VMnGa5 intermetallic (Cmmm)
functional: r²SCAN
d_NN(Mn–Ga): 2.62 Å
d_NN(V–Ga): 2.62 Å

CrI3 (C2/m)
functional: r2SCAN+U+rVV10
d_NN(Cr–I): 2.74 Å

lead scandium sulfide (PbSc2S4) (Pnma)
functional: r²SCAN
d_NN(Sc–S): 2.55 Å
d_NN(Pb–S): 3.05 Å

Ag2InS3 (Cc)
functional: r²SCAN
d_NN(In–S): 2.46 Å
d_NN(Ag–S): 2.47 Å

RbGaPo2 (I4/mcm)
functional: r2SCAN+rVV10
d_NN(Ga–Po): 2.75 Å
d_NN(Rb–Rb): 3.60 Å

ScMgCo intermetallic (I4mm)
functional: r²SCAN
d_NN(Sc–Co): 2.64 Å
d_NN(Mg–Co): 2.73 Å

zinc indium fluoride (Zn2In2F7) (C2/m)
functional: r²SCAN
d_NN(Zn–F): 2.01 Å
d_NN(In–F): 2.26 Å

europium iridium silicide (EuIr2Si2) (I4/mmm)
functional: r²SCAN
d_NN(Ir–Si): 2.40 Å
d_NN(Eu–Si): 3.18 Å

Sr3CaCl4F4 (P4mm)
functional: r²SCAN
d_NN(Ca–F): 2.39 Å
d_NN(Sr–F): 2.47 Å
d_NN(Ca–Cl): 3.01 Å
d_NN(Sr–Cl): 3.05 Å

RaCr5Se8 (C2/m)
functional: r²SCAN
d_NN(Cr–Se): 2.53 Å
d_NN(Ra–Se): 3.46 Å

NiIrGa2 (P4/mmm)
functional: r²SCAN
d_NN(Ni–Ga): 2.50 Å
d_NN(Ir–Ga): 2.62 Å

potassium lead nickel fluoride (KPbNiF6) (P312)
functional: r2SCAN+U
d_NN(Ni–F): 2.01 Å
d_NN(Pb–F): 2.26 Å
d_NN(K–F): 2.68 Å

RhGeRuO6 (P42nm)
functional: r²SCAN
d_NN(Ge–O): 1.89 Å
d_NN(Ru–O): 1.94 Å
d_NN(Rh–O): 1.96 Å

U3Rh3Sb4 (I-43d)
functional: r²SCAN
d_NN(Rh–Sb): 2.70 Å
d_NN(U–Rh): 2.96 Å

strontium calcium sulfide (SrCaS2) (P63/mmc)
functional: r2SCAN+rVV10
d_NN(Ca–S): 2.86 Å
d_NN(Sr–S): 2.99 Å

SrScHfPt2 (I-4m2)
functional: r²SCAN
d_NN(Hf–Pt): 2.70 Å
d_NN(Sc–Pt): 2.70 Å
d_NN(Sr–Pt): 3.50 Å

Rb3K2TeO6 (C2/m)
functional: r²SCAN
d_NN(Te–O): 1.95 Å
d_NN(K–O): 2.73 Å
d_NN(Rb–O): 2.75 Å

YPtCuIn (F-43m)
functional: r²SCAN
d_NN(Pt–In): 2.90 Å
d_NN(Y–Cu): 2.90 Å
d_NN(Y–Pt): 2.90 Å

sodium bismuth mercury oxide (Na3BiHg2O6) (C2/m)
functional: r²SCAN
d_NN(Bi–O): 2.13 Å
d_NN(Hg–O): 2.35 Å
d_NN(Na–O): 2.36 Å

thallium indium gallium iodide (Tl3InGa2I6) (C2/m)
functional: r2SCAN+rVV10
d_NN(Ga–I): 3.25 Å
d_NN(In–I): 3.39 Å
d_NN(Tl–I): 3.42 Å

Sr2MgAg2 (C2/m)
functional: r²SCAN
d_NN(Mg–Ag): 2.83 Å
d_NN(Ag–Ag): 2.84 Å
d_NN(Sr–Ag): 3.32 Å

Sc2ZnAl2 intermetallic (P4/mbm)
functional: r²SCAN
d_NN(Zn–Al): 2.54 Å
d_NN(Sc–Al): 2.85 Å

calcium tin selenide (CaSn3Se4) (Pm)
functional: r2SCAN+rVV10
d_NN(Sn–Se): 2.74 Å
d_NN(Ca–Se): 2.90 Å

Zr2Zn intermetallic (I4/mcm)
functional: r²SCAN
d_NN(Zn–Zn): 2.43 Å
d_NN(Zr–Zn): 2.93 Å